First-principles data

r2SCAN+D3(BJ) gives GeHg2SnO5 (P3m1) (at 4.5 GPa) a lattice parameter a of 3.031 Å, a cell parameter along the c axis of 15.18 Å, a density ρ of 9.247 g cm⁻³, a ⟨dNN⟩ of 2.135 Å, a minimum first-shell distance around O of 1.962 Å and a maximum first-shell bond length around oxygen of 2.397 Å. DFT (PBEsol) gives AlBaGeH (No. 156) (under uniaxial strain of -1.5% in the [0001] direction) a wavenumber of the lowest-lying optical phonon at the Brillouin zone centre (negative if imaginary) of 110.0 cm-1. DFT (PBE) gives ScBN2 (No. 156) (constrained to the AlBN2 lattice) (remark: without LO-TO splitting) a highest-frequency Γ mode without LO–TO splitting of 1243 cm-1. SevenNet-l3i5 (machine-learned potential) predicts that Bi4PO4I (No. 12) (under biaxial strain of +1.5% in the (001) plane, other dimensions fixed) has an E_strained − E_unstrained of 3.532 meV per atom and a ⟨σ∥⟩ (tension positive) of 1.771 GPa. LDA (VWN) predicts that YLa3O6 (No. 148) has a computed lowest direct bandgap of 3.649 eV. DFT (PBEsol) predicts that a sheet of Ru3Se4 (on the lattice of Mo3Se4) has a mean density of states in a window of roughly ±0.2 eV centred on EF of 0.782 states/eV per atom. DFT (r2SCAN) predicts that Bi2As2Se3Te3 (Cm) (remark: doubtful: so small a gap may close between the k-points) has a computed Eg of 0.07 eV. HSE06@PBE gives Al6PAs3Sb2 (No. 156) (at a pressure of 2 GPa) a computed Eg of 1.10 eV. PET-OMat-S (machine-learned potential) predicts that Mg4Sb2Se (No. 123) has a formation energy of -0.32 eV/atom. vdW-DF-C09 gives PtIrMn6 (No. 187) a total density of states (TDOS) at EF of 0.764 states/eV per atom. EAM (force field) gives W2Ta (No. 139) a mean atomic volume of 16.4 Å³/atom. DFT (PBEsol) gives Cs2Ag2TiS4 (P42/mcm) a mh* (harmonic average over directions) of 0.576 m_0.